Computed values

According to LAK on r²SCAN geometries, an O atom (bonded to 1 In, 1 Ga and 2 Zn; 2.87 Å from the defect) at an O vacancy (charge 0; the missing O was bonded to 1 In, 1 Ga and 2 Zn; nearest metals Ga at 1.7 Å, Zn at 2.0 Å, In at 2.4 Å, Zn at 2.5 Å and Ga at 3.2 Å) in amorphous mixed oxide of indium, gallium and zinc in the atomic proportions 3:2:1 (remark: such values missed their lab check; a learned potential made the glass) has a NQCC C_Q for ¹⁷O of -1.93 MHz.
According to HSE06 on r²SCAN geometries, an O atom (bonded to 3 In and 1 Zn; 3.71 Å from the defect) at an O vacancy (charge 0; the missing O was bonded to 2 In and 1 Ga; nearest metals Ga at 1.5 Å, In at 1.6 Å, In at 2.3 Å, In at 3.2 Å and In at 3.5 Å) in amorphous mixed oxide of indium, gallium and zinc in the atomic proportions 10:1:1 (remark: such values missed their lab check; a learned potential made the glass) has a NQCC C_Q for ¹⁷O of -4.75 MHz.